First-principles data

* Ba(OCN)I (space group Pnma), hole carriers: r2SCAN with spin–orbit coupling thermopower at 600 K for a doping level of 1e+18 cm⁻³ 703 μV K⁻¹, thermopower at 600 K for a doping level of 1e+19 cm⁻³ 505 μV K⁻¹, thermopower at 600 K for a doping level of 1e+20 cm⁻³ 307 μV K⁻¹, thermopower at 600 K for a doping level of 1e+21 cm⁻³ 116 μV K⁻¹
* Ba3GeO4 (space group Pmn21), holes: HSE06 with spin–orbit coupling thermopower at 600 K for a doping level of 1e+18 cm⁻³ 656 μV K⁻¹, thermopower at 600 K for a doping level of 1e+19 cm⁻³ 458 μV K⁻¹, thermopower at 600 K for a doping level of 1e+20 cm⁻³ 266 μV K⁻¹, thermopower at 600 K for a doping level of 1e+21 cm⁻³ 114 μV K⁻¹
* Ba4PdO6 (space group R-3c), CB electrons: r2SCAN with spin–orbit coupling thermopower at 600 K for a doping level of 1e+18 cm⁻³ -801 μV K⁻¹, thermopower at 600 K for a doping level of 1e+19 cm⁻³ -602 μV K⁻¹, thermopower at 600 K for a doping level of 1e+20 cm⁻³ -403 μV K⁻¹, thermopower at 600 K for a doping level of 1e+21 cm⁻³ -201 μV K⁻¹
* ordered BaSe0.5S0.5 (space group R-3m), CB electrons: HSE06 with spin–orbit coupling thermopower at 600 K for a doping level of 1e+18 cm⁻³ -587 μV K⁻¹, thermopower at 600 K for a doping level of 1e+19 cm⁻³ -390 μV K⁻¹, thermopower at 600 K for a doping level of 1e+20 cm⁻³ -200 μV K⁻¹, thermopower at 600 K for a doping level of 1e+21 cm⁻³ -63 μV K⁻¹
* LaRhC2 (space group P4_1), hole carriers: r2SCAN with spin–orbit coupling (remark: The undoped crystal's own electrons and holes change the coefficient by 10 μV/K or more up to 10²⁰ per cm³ at 300 K, up to 10²⁰ at 600 K and up to 10²¹ at 900 K, and the second set's often at heavier doping and lower temperature too. Those values hang on the gap, and on giving electrons and holes the same relaxation time. r2SCAN can close a real gap. HSE06 gives these bands a gap of 0.19 eV) thermopower at 600 K for a doping level of 1e+18 cm⁻³ 29 μV K⁻¹, thermopower at 600 K for a doping level of 1e+19 cm⁻³ 33 μV K⁻¹, thermopower at 600 K for a doping level of 1e+20 cm⁻³ 67 μV K⁻¹, thermopower at 600 K for a doping level of 1e+21 cm⁻³ 73 μV K⁻¹
* IrS2 (space group Pnma), CB electrons: HSE06 with spin–orbit coupling thermopower at 600 K for a doping level of 1e+18 cm⁻³ -649 μV K⁻¹, thermopower at 600 K for a doping level of 1e+19 cm⁻³ -451 μV K⁻¹, thermopower at 600 K for a doping level of 1e+20 cm⁻³ -262 μV K⁻¹, thermopower at 600 K for a doping level of 1e+21 cm⁻³ -129 μV K⁻¹
* Sr2Zn2O2SeS (space group P3m1), CB electrons: HSE06 with spin–orbit coupling thermopower at 600 K for a doping level of 1e+18 cm⁻³ -422 μV K⁻¹, thermopower at 600 K for a doping level of 1e+19 cm⁻³ -231 μV K⁻¹, thermopower at 600 K for a doping level of 1e+20 cm⁻³ -83 μV K⁻¹
* SrPt4P6 (space group C2/c), electrons: r2SCAN with spin–orbit coupling (remark: The undoped crystal's own electrons and holes change the coefficient by 10 μV/K or more up to 10¹⁸ per cm³ at 600 K and up to 10¹⁹ at 900 K, and the second set's often at heavier doping and lower temperature too. Those values hang on the gap, and on giving electrons and holes the same relaxation time. r2SCAN usually makes a gap too narrow. HSE06 gives these bands a gap of 0.84 eV) thermopower at 600 K for a doping level of 1e+18 cm⁻³ -460 μV K⁻¹, thermopower at 600 K for a doping level of 1e+19 cm⁻³ -325 μV K⁻¹, thermopower at 600 K for a doping level of 1e+20 cm⁻³ -151 μV K⁻¹, thermopower at 600 K for a doping level of 1e+21 cm⁻³ -53 μV K⁻¹